| Compound | Symmetry | Case | Theory | Average DOS within approximately ±0.4 eV of the Fermi level [states/eV per atom] | ω$_{max}$(Γ) of the simulation cell [1/cm] | max. atomic spin moment m$_s$ [μ_B] | Energy difference ΔE with respect to the unstrained lattice [meV/atom] | Mean biaxial stress (tension positive) [GPa] |
|---|---|---|---|---|---|---|---|---|
| LaMn$_2$Ge$_2$N | Cmmm | -2% biaxial strain in the (001) plane | DFT (r2SCAN) | 0.457 | 537.0 | 2.980 | 8.818 | -4.744 |